{"compound": "W2MoMn3B4(131) surface", "space_group": "No. 38", "method": "r2SCAN meta-GGA", "surface energy γ [J m-2]": 3.16}
{"compound": "bismuth copper oxysulfide(102) surface", "space_group": "No. 129", "method": "r2SCAN+rVV10", "surface energy γ [J m-2]": 0.73}
{"compound": "Cr5Si3", "space_group": "I4/mcm", "system": "(211) surface, no spin", "method": "DFT (PBEsol)", "surface energy γ [J m-2]": 2.79}
{"compound": "Zr2Ga3(110) surface", "space_group": "No. 43", "method": "r2SCAN meta-GGA", "surface energy γ [J m-2]": 1.77}
{"compound": "perovskite-type TmRh3B(221) surface", "method": "r2SCAN meta-GGA", "surface energy γ [J m-2]": 2.42}
{"compound": "Na3Ir4Ge4", "space_group": "I-43m", "system": "(310) surface", "method": "DFT (PBEsol)", "surface energy γ [J m-2]": 1.23}
{"compound": "Zr2NbGe2(211) surface", "space_group": "No. 127", "method": "r2SCAN meta-GGA", "surface energy γ [J m-2]": 1.92}
{"compound": "β-Y5Mg24(310) surface", "method": "r2SCAN meta-GGA", "surface energy γ [J m-2]": 0.92}
{"compound": "Hf3Al4C6(0001) surface", "space_group": "No. 166", "method": "r2SCAN meta-GGA", "surface energy γ [J m-2]": 1.17}
{"compound": "Nb48InSi15(10-1) surface", "space_group": "No. 1", "method": "r2SCAN meta-GGA", "surface energy γ [J m-2]": 2.40}
{"compound": "ScSi3(130) surface", "space_group": "No. 63", "method": "r2SCAN meta-GGA", "surface energy γ [J m-2]": 1.18}
{"compound": "V-phase Sc2AlSi2(100) surface", "method": "r2SCAN meta-GGA", "surface energy γ [J m-2]": 1.40}
{"compound": "Ti3Ta2MoB4(100) surface", "space_group": "No. 38", "method": "r2SCAN meta-GGA", "surface energy γ [J m-2]": 3.36}
{"compound": "RhPt2(110) surface", "space_group": "No. 71", "method": "r2SCAN meta-GGA", "surface energy γ [J m-2]": 1.85}
{"compound": "LaPdSn2(131) surface", "space_group": "No. 63", "method": "r2SCAN meta-GGA", "surface energy γ [J m-2]": 0.77}
{"compound": "Sc8Ti9TaB36(0001) surface", "space_group": "No. 166", "method": "r2SCAN meta-GGA", "surface energy γ [J m-2]": 3.64}